Simulation summary

- orthorhombic VHf3C4 (Pmmm, no. 47): GGA-PBEsol density of states within about 0.2 eV of the Fermi energy 0.314 states/eV per atom, Hill-averaged shear modulus G_H 189.2 GPa, Hill-averaged Young's modulus 456.2 GPa, isotropic Poisson ratio (VRH) 0.206, longitudinal sound velocity v_l (polycrystalline) 6.645 km/s, polycrystalline shear wave velocity 4.045 km/s
- tetragonal Au2Pt (I4/mmm, no. 139): GGA-PBEsol density of states within about 0.2 eV of the Fermi energy 0.410 states/eV per atom, Fermi velocity averaged over the Fermi surface 8.333 10⁵ m/s, direction-averaged ω_p 7.022 eV, ab-plane unscreened plasma frequency 7.228 eV, unscreened plasma frequency along c 6.593 eV, product of resistivity and electron mean free path, averaged over directions 8.746 10⁻¹⁶ Ω m²
- orthorhombic MoTa3 (Immm, no. 71), same cell size and shape as Zr3Mo: OFR2 density of states within about 0.2 eV of the Fermi energy 1.079 states/eV per atom, Fermi velocity averaged over the Fermi surface 3.856 10⁵ m/s
- Rh4IrAl5 (P4/mmm): revTPSS density of states within about 0.2 eV of the Fermi energy 0.237 states/eV per atom
- hexagonal AlMo (P63/mmc, no. 194), same cell size and shape as TaAl: MS-B86bl density of states within about 0.2 eV of the Fermi energy 0.700 states/eV per atom, Fermi velocity averaged over the Fermi surface 5.557 10⁵ m/s
- orthorhombic In2B3As3Sb2 (Imm2, no. 44), under an applied pressure of 16 GPa: r²SCAN density of states within about 0.2 eV of the Fermi energy 0.334 states/eV per atom
- monoclinic ZnNi4Sb (C2/m, no. 12): SOGGA density of states within about 0.2 eV of the Fermi energy 0.658 states/eV per atom
- cubic InRh2Mg (Fm-3m, no. 225), same cell size and shape as MgNi2In: GGA-PBEsol density of states within about 0.2 eV of the Fermi energy 0.300 states/eV per atom, Fermi velocity averaged over the Fermi surface 7.408 10⁵ m/s, direction-averaged ω_p 5.795 eV, product of resistivity and electron mean free path, averaged over directions 11.92 10⁻¹⁶ Ω m²
- Cd3SnTe4 (R-3m): r2SCAN+rVV10 density of states within about 0.2 eV of the Fermi energy 0.151 states/eV per atom
- tetragonal Co2ZrSb2 (I4/mmm, no. 139): PBEsol+SOC density of states within about 0.2 eV of the Fermi energy 0.569 states/eV per atom, largest local magnetic moment (spin contribution) 0.568 μB, magnitude of the largest atomic orbital magnetic moment 0.042 μB
- tetragonal Nb3Ta2Ti (P4/mmm, no. 123), +3% strain applied along the [110] axis: HISS (remark: doubtful: it relaxed to a cell whose proportions differ from the given one's by over 8%) density of states within about 0.2 eV of the Fermi energy 0.953 states/eV per atom, E_strain -15.56 meV atom⁻¹, σ (uniaxial, tension positive) -1.649 GPa
- TaCu (P-6m2), on the lattice of TaAl: vdW-DF density of states within about 0.2 eV of the Fermi energy 0.757 states/eV per atom, Fermi velocity averaged over the Fermi surface 3.949 10⁵ m/s